{"compound": "cubic B1 N1", "space_group": "F-43m, cubic", "system": "Cu interstitial defect, 1×10²⁰ cm⁻³ of defects in the -1 charge state, neglecting phonon-carrier scattering", "method": "HSE06 (partly with r2SCAN force constants) + T-matrix and Boltzmann transport", "remark": "the same calculation in r2SCAN missed its lab check on dopants that give free carriers; the defect's scattering is probably a little low; from a small supercell, whose images affect the defect strongly", "phonon thermal conductivity at 300 K including only the defect's force-constant perturbation and not its mass [W m⁻¹ K⁻¹]": 341}
{"compound": "4H-SiC", "system": "Y at the C position, polytype 4H, C k-site, charge state +2, 1 unpaired e⁻, Y relaxed off-site, carrier scattering excluded, direction-averaged", "method": "PBEsol (partly with r2SCAN force constants) + T-matrix and Boltzmann transport", "remark": "the same calculation in r2SCAN missed its lab check on dopants that give free carriers; the defect's scattering is probably a little low; leaves out scattering by the defect's spin or reorientation; rough, as it's largely extrapolated to long waves; from a small supercell, whose images affect the defect strongly", "κ_lat(300 K) at a defect concentration of 1×10²¹ cm⁻³ [W m⁻¹ K⁻¹]": 35.0}
{"compound": "B3 AlP", "system": "S at the P position, +1 charge state, excluding phonon scattering by free carriers", "method": "r2SCAN + T-matrix and Boltzmann transport", "remark": "this method missed its lab check on dopants that give free carriers; the defect's scattering is probably a little low", "lattice heat conductivity for 1 × 10¹⁷ defects per cubic centimetre at 300 K [W m⁻¹ K⁻¹]": 106, "κL at 300 K with 1 × 10¹⁸ defects/cm³ [W m⁻¹ K⁻¹]": 106, "phononic thermal conductivity at 300 K with 1 × 10¹⁹ defects per cubic centimetre [W m⁻¹ K⁻¹]": 105, "phononic thermal conductivity at 300 K with 1 × 10²⁰ defects per cubic centimeter [W m⁻¹ K⁻¹]": 98.0, "κ_lat(300 K) at a defect concentration of 1×10²¹ cm⁻³ [W m⁻¹ K⁻¹]": 69.5}
{"compound": "bixbyite In2O3", "space_group": "Ia-3", "system": "C on O's site, charge +4, C relaxed off the site, like an interstitial beside a vacancy, no free-carrier scattering, 1e20 defects/cm³", "method": "PBEsol (partly with r2SCAN force constants) + T-matrix and Boltzmann transport", "remark": "the same calculation in r2SCAN missed its lab check on dopants that give free carriers; the defect's scattering is probably a little low; the change in the bonds probably reaches beyond the atoms calculated; rough, as an atom is too loosely held to be harmonic", "lattice thermal conductivity at 300 K with defect scattering from force-constant changes only [W m⁻¹ K⁻¹]": 8.28}
{"compound": "beta-Si3N4", "space_group": "P63/m", "system": "P on N's site, 6h N site, neutral, P relaxed off the site, 1e20 defects/cm³", "method": "HSE06 (partly with r2SCAN force constants) + T-matrix and Boltzmann transport", "remark": "the same calculation in r2SCAN missed its lab check; may not be converged in the phonon mesh; this method makes the pure crystal's conductivity far too high", "lattice thermal conductivity perpendicular to the c axis at 300 K [W m⁻¹ K⁻¹]": 81.5, "lattice thermal conductivity along the c axis at 300 K [W m⁻¹ K⁻¹]": 148}
{"compound": "Al1 N1", "system": "C at the N position, charge state -1, free-carrier scattering neglected, defect concentration 1 × 10²⁰ cm⁻³, directionally averaged", "method": "PBEsol (partly with r2SCAN force constants) + T-matrix and Boltzmann transport", "remark": "the same calculation in r2SCAN missed its lab check on dopants that give free carriers; the defect's scattering is probably a little low; the change in the bonds probably reaches beyond the atoms calculated", "lattice thermal conductivity at 300 K with defect scattering from force-constant changes only [W m⁻¹ K⁻¹]": 267}
{"compound": "Ga1 N1", "system": "Sr at the Ga position, charge state -1, free-carrier scattering neglected, defect concentration 1 × 10²⁰ cm⁻³, directionally averaged", "method": "HSE06 (partly with r2SCAN force constants) + T-matrix and Boltzmann transport", "remark": "the same calculation in r2SCAN missed its lab check on dopants that give free carriers; the defect's scattering is probably a little low; from a small supercell, whose images affect the defect strongly", "lattice thermal conductivity at 300 K with defect scattering from force-constant changes only [W m⁻¹ K⁻¹]": 106}
{"compound": "m-HfO2", "system": "Sc at the Hf position, charge state -1, free-carrier scattering neglected, defect concentration 1 × 10²⁰ cm⁻³, directionally averaged", "method": "r2SCAN + T-matrix and Boltzmann transport", "remark": "this method missed its lab check on dopants that give free carriers; the host's anharmonic force constants fit less well than usual", "lattice thermal conductivity at 300 K with defect scattering from the mass difference only [W m⁻¹ K⁻¹]": 12.3}
{"compound": "rhombohedral Ga1 In1 O4 Zn1", "space_group": "R3m, rhombohedral", "system": "Sn at the Zn position, ordered structure, charge state +2, phonon-carrier scattering neglected, defect concentration 1×10²⁰ cm⁻³, directionally averaged", "method": "PBEsol (partly with r2SCAN force constants) + T-matrix and Boltzmann transport", "remark": "the same calculation in r2SCAN missed its lab check on dopants that give free carriers; the defect's scattering is probably a little low; the real, disordered material conducts heat much less well", "phonon thermal conductivity at 300 K with mean free paths limited to 20 nm by boundary scattering [W m⁻¹ K⁻¹]": 4.91, "phonon thermal conductivity at 300 K with mean free paths limited to 100 nm by boundary scattering [W m⁻¹ K⁻¹]": 8.42, "phonon thermal conductivity at 300 K with mean free paths limited to 1000 nm by boundary scattering [W m⁻¹ K⁻¹]": 14.2}
{"compound": "Mg1 O1", "system": "As at the O position, q = +1, 2 unpaired spins, without phonon-carrier scattering", "method": "HSE06 (partly with r2SCAN force constants) + T-matrix and Boltzmann transport", "remark": "the same calculation in r2SCAN missed its lab check on dopants that give free carriers; the defect's scattering is probably a little low; leaves out scattering by the defect's spin or reorientation", "lattice heat conductivity for 1 × 10¹⁷ defects per cubic centimetre at 300 K [W m⁻¹ K⁻¹]": 54.8, "κL at 300 K with 1 × 10¹⁸ defects/cm³ [W m⁻¹ K⁻¹]": 54.3, "phononic thermal conductivity at 300 K with 1 × 10¹⁹ defects per cubic centimetre [W m⁻¹ K⁻¹]": 50.5, "phononic thermal conductivity at 300 K with 1 × 10²⁰ defects per cubic centimeter [W m⁻¹ K⁻¹]": 34.3, "κ_lat(300 K) at a defect concentration of 1×10²¹ cm⁻³ [W m⁻¹ K⁻¹]": 13.8}
{"compound": "C", "space_group": "Fd-3m", "system": "Sc on C's site, charge +1, no free-carrier scattering", "method": "PBEsol (partly with r2SCAN force constants) + T-matrix and Boltzmann transport", "remark": "the same calculation in r2SCAN missed its lab check on dopants that give free carriers; rough, as its electronic state depends on the k-points; rough, as it relaxed to another structure than r2SCAN's; that move may be an artifact of one k-point; rough, as its distortion may be an artifact of one k-point", "lattice heat conductivity for 1 × 10¹⁷ defects per cubic centimetre at 300 K [W m⁻¹ K⁻¹]": 2290, "κL at 300 K with 1 × 10¹⁸ defects/cm³ [W m⁻¹ K⁻¹]": 2100, "phononic thermal conductivity at 300 K with 1 × 10¹⁹ defects per cubic centimetre [W m⁻¹ K⁻¹]": 1330, "phononic thermal conductivity at 300 K with 1 × 10²⁰ defects per cubic centimeter [W m⁻¹ K⁻¹]": 456}
{"compound": "tetragonal GeO2", "system": "As at the Ge position, q = +1, without phonon-carrier scattering, orientational average", "method": "HSE06 (partly with r2SCAN force constants) + T-matrix and Boltzmann transport", "remark": "the same calculation in r2SCAN missed its lab check on dopants that give free carriers; the defect's scattering is probably a little low; the change in the bonds probably reaches beyond the atoms calculated", "lattice heat conductivity for 1 × 10¹⁷ defects per cubic centimetre at 300 K [W m⁻¹ K⁻¹]": 52.5, "κL at 300 K with 1 × 10¹⁸ defects/cm³ [W m⁻¹ K⁻¹]": 52.4, "phononic thermal conductivity at 300 K with 1 × 10¹⁹ defects per cubic centimetre [W m⁻¹ K⁻¹]": 52.3, "phononic thermal conductivity at 300 K with 1 × 10²⁰ defects per cubic centimeter [W m⁻¹ K⁻¹]": 50.6, "κ_lat(300 K) at a defect concentration of 1×10²¹ cm⁻³ [W m⁻¹ K⁻¹]": 40.6}
{"compound": "alpha-Al2O3", "space_group": "R-3c", "system": "Hf on Al's site, neutral, 1 unpaired electron, 1e20 defects/cm³, averaged over directions", "method": "HSE06 (partly with r2SCAN force constants) + T-matrix and Boltzmann transport", "remark": "the same calculation in r2SCAN missed its lab check; leaves out scattering by the defect's spin or reorientation; may not be converged in the phonon mesh; the force constants are rough", "lattice thermal conductivity at 300 K with defect scattering from the mass difference only [W m⁻¹ K⁻¹]": 26.7, "lattice thermal conductivity at 300 K with defect scattering from force-constant changes only [W m⁻¹ K⁻¹]": 30.2}
{"compound": "As1 In1", "system": "F at the As position, charge state 0, optimized geometry with off-center F, similar to an interstitial-vacancy complex", "method": "HSE06 (partly with r2SCAN force constants) + T-matrix and Boltzmann transport", "remark": "the same calculation in r2SCAN missed its lab check; rough, as a distortion around the defect is nearly unstable", "lattice heat conductivity for 1 × 10¹⁷ defects per cubic centimetre at 300 K [W m⁻¹ K⁻¹]": 27.1, "κL at 300 K with 1 × 10¹⁸ defects/cm³ [W m⁻¹ K⁻¹]": 26.2, "phononic thermal conductivity at 300 K with 1 × 10¹⁹ defects per cubic centimetre [W m⁻¹ K⁻¹]": 20.5, "phononic thermal conductivity at 300 K with 1 × 10²⁰ defects per cubic centimeter [W m⁻¹ K⁻¹]": 10.2, "κ_lat(300 K) at a defect concentration of 1×10²¹ cm⁻³ [W m⁻¹ K⁻¹]": 4.03}
{"compound": "In1 P1", "system": "Nb at the In position, neutral defect with 2 unpaired electrons, concentration 1 × 10²⁰ cm⁻³", "method": "r2SCAN + T-matrix and Boltzmann transport", "remark": "this method missed its lab check; leaves out scattering by the defect's spin or reorientation", "lattice thermal conductivity at 300 K with defect scattering from the mass difference only [W m⁻¹ K⁻¹]": 56.8, "lattice thermal conductivity at 300 K with defect scattering from force-constant changes only [W m⁻¹ K⁻¹]": 43.8}
{"compound": "zinc-blende GeSi", "space_group": "F-43m", "system": "Re on Ge's site, ordered model, charge -1, no free-carrier scattering, 1e20 defects/cm³", "method": "r2SCAN + T-matrix and Boltzmann transport", "remark": "this method missed its lab check on dopants that give free carriers; the real, disordered material conducts heat much less well", "phonon thermal conductivity at 300 K with mean free paths limited to 20 nm by boundary scattering [W m⁻¹ K⁻¹]": 7.95, "phonon thermal conductivity at 300 K with mean free paths limited to 100 nm by boundary scattering [W m⁻¹ K⁻¹]": 16.4, "phonon thermal conductivity at 300 K with mean free paths limited to 1000 nm by boundary scattering [W m⁻¹ K⁻¹]": 28.7}
{"compound": "α-Ga2O3", "system": "C at the O position, q = +4, C relaxed into a vacancy–C_i-like complex, phonon–electron scattering omitted, n_def = 1 × 10^20 cm^-3, directional avg.", "method": "HSE06 (partly with r2SCAN force constants) + T-matrix and Boltzmann transport", "remark": "the same calculation in r2SCAN missed its lab check on dopants that give free carriers; the defect's scattering is probably a little low", "phonon thermal conductivity at 300 K with mean free paths limited to 20 nm by boundary scattering [W m⁻¹ K⁻¹]": 4.19, "phonon thermal conductivity at 300 K with mean free paths limited to 100 nm by boundary scattering [W m⁻¹ K⁻¹]": 5.47, "phonon thermal conductivity at 300 K with mean free paths limited to 1000 nm by boundary scattering [W m⁻¹ K⁻¹]": 7.36}
{"compound": "wurtzite BeO", "space_group": "P63mc", "system": "Cl on O's site, charge +1, no free-carrier scattering, 1e20 defects/cm³, averaged over directions", "method": "PBEsol (partly with r2SCAN force constants) + T-matrix and Boltzmann transport", "remark": "the same calculation in r2SCAN missed its lab check on dopants that give free carriers; the defect's scattering is probably a little low", "phonon thermal conductivity at 300 K with mean free paths limited to 20 nm by boundary scattering [W m⁻¹ K⁻¹]": 44.5, "phonon thermal conductivity at 300 K with mean free paths limited to 100 nm by boundary scattering [W m⁻¹ K⁻¹]": 96.5, "phonon thermal conductivity at 300 K with mean free paths limited to 1000 nm by boundary scattering [W m⁻¹ K⁻¹]": 157}
{"compound": "zinc-blende BP", "system": "Si interstitial defect, charge state q = 0", "method": "HSE06 (partly with r2SCAN force constants) + T-matrix and Boltzmann transport", "remark": "the same calculation in r2SCAN missed its lab check; from a small supercell, whose images affect the defect strongly", "lattice heat conductivity for 1 × 10¹⁷ defects per cubic centimetre at 300 K [W m⁻¹ K⁻¹]": 532, "κL at 300 K with 1 × 10¹⁸ defects/cm³ [W m⁻¹ K⁻¹]": 501, "phononic thermal conductivity at 300 K with 1 × 10¹⁹ defects per cubic centimetre [W m⁻¹ K⁻¹]": 369, "phononic thermal conductivity at 300 K with 1 × 10²⁰ defects per cubic centimeter [W m⁻¹ K⁻¹]": 182, "κ_lat(300 K) at a defect concentration of 1×10²¹ cm⁻³ [W m⁻¹ K⁻¹]": 70.0}
{"compound": "cubic BAs", "system": "S at the As position, 1×10²⁰ cm⁻³ of defects in the +1 charge state, neglecting phonon-carrier scattering", "method": "PBEsol (partly with r2SCAN force constants) + T-matrix and Boltzmann transport", "remark": "the same calculation in r2SCAN missed its lab check on dopants that give free carriers", "lattice thermal conductivity at 300 K with defect scattering from the mass difference only [W m⁻¹ K⁻¹]": 263, "lattice thermal conductivity at 300 K with defect scattering from force-constant changes only [W m⁻¹ K⁻¹]": 598}